First-principles data

formula; space group; case; functional; conduction band minimum below the vacuum level [eV]; measured
h-magnesia(11-20); -; 5.2 Å thin film; PBEsol; 2.35; MgO (rocksalt, Fm-3m): electron affinity 0.85 eV (300 K)
LiAgS(100); Cmcm; 4.5 Å thin film; LDA; 3.47; -